At the r2SCAN+rVV10 level, the reaction Mo(MeCp)(CO)2(NO) → Mo(MeCp)(CO)(NO)* + CO* (Mo(MeCp)(CO)2(NO) = dicarbonyl(methylcyclopentadienyl)(nitrosyl)molybdenum) on bare (0001) face of ruthenium (1.01 nm² surface unit cell) (remark: a structure isn't fully relaxed) shows a Bader charge of the reacting Ru atom at the transition state of 0.02 e, a Bader charge of the reacting Mo atom at the transition state of 1.41 e and a Bader charge of the reacting C atom at the transition state of 0.69 e.